First-principles data

Within r²SCAN, Sr₄ZrN₄ (space group P1̄, No. 2) is found to have an occupation n_4d per Zr atom of 2.7, an occupied Zr 4d band centre relative to the VBM of -2.13 eV, an occupation n_2p per N atom of 4.6 and an occupied N 2p band centre relative to the VBM of -1.11 eV.

PaPt₆In (space group P4/mmm, No. 123) was studied in r²SCAN, where its occupation n_5s per In atom equals 1.2, its DOS-weighted average of E − EF over occupied In 5s states equals -6.57 eV, its occupation n_5p per In atom equals 2.0 and its DOS-weighted average of E − EF over occupied In 5p states equals -4.96 eV.